First-principles data

Within rev-vdW-DF2, gaseous Ir(C5H7O3)3 (C5H7O3 has SMILES COC(=O)C=C(C)[O-]) (from the crystal with space group P-1, 2 formula units per primitive cell, hypothetical packing copied from the Al analogue) is found to have a total dipole moment of 2.48 D and a mean r(Ir–O) of 2.025 Å.